## tetragonal BaO₂ in I4/mmm, applied [110]–[001] shear of +3%
r²SCAN results
remark: doubtful
shortest distance from Ba to its first shell of neighbours: 2.684 Å